Computed values

CuV2Te4 (Fd-3m) by r2SCAN+rVV10 -> sizes of spin moments (with spin-orbit coupling, V) 1.96 μB, net spin moment (with spin-orbit coupling) 3.59 μB per formula unit
HfTiZnGa (I-4m2) by r²SCAN -> sizes of spin moments (with spin-orbit coupling, Ti) 0.70 μB